Calculated properties

cobalt disilicide (CoSi2) (space group Fm-3m), free-standing 1.12 nm thick (111) film, atomic layers: 11, termination: Si on both faces, as-cut spacing to next Si layer: 1.53 Å; r2SCAN meta-GGA; relaxed d_1,2 (top layer = 1): 1.420 Å; relaxed d_2,3 (top layer = 1): 0.864 Å; relaxed d_3,4 (top layer = 1): 0.832 Å
iridium (Ir) (space group Fm-3m), free-standing 1.09 nm thick (110) film, thickness: 8 atomic layers, adsorbate: O (ordered, top side only), coverage: 9.5 atoms/nm²; r2SCAN meta-GGA; relaxed d_1,2 (top layer = 1): 1.356 Å; relaxed d_2,3 (top layer = 1): 1.315 Å; relaxed d_3,4 (top layer = 1): 1.427 Å
RuAl (space group Pm-3m), free-standing 2.95 nm thick (110) film, 14 atomic layers, with 7.9 F atoms/nm² adsorbed in an ordered layer on the top face; r2SCAN meta-GGA (remark: magnetic here, unlike the bulk, perhaps spuriously); relaxed d_1,2 (top layer = 1): 2.077 Å; relaxed d_2,3 (top layer = 1): 2.098 Å; relaxed d_3,4 (top layer = 1): 2.117 Å